Calculated properties

a homoepitaxial Pd(100) film grown at 600 K and 50 ML/s was studied in PBE, where its on-terrace diffusion activation energy Ea equals 0.730 eV.
the Au/Pd(100) system at a strain of −2%, a growth temperature of 400 K and a deposition flux of 0.2 monolayers/s was studied in VASP (PBE), where its on-terrace diffusion activation energy Ea equals 0.552 eV, its activation energy for step descent equals 0.488 eV, its decimal logarithm of the island density per square centimetre equals 12.01, its bare area fraction of the seed at θ = 1 ML equals 1.11 % and its atoms incorporated in the seed via site exchange equals 0.1 %.
a homoepitaxial Rh(100) film grown at 490 K and 0.03 ML/s was studied in PBE, where its on-terrace diffusion activation energy Ea equals 0.912 eV and its activation energy for step descent equals 1.21 eV.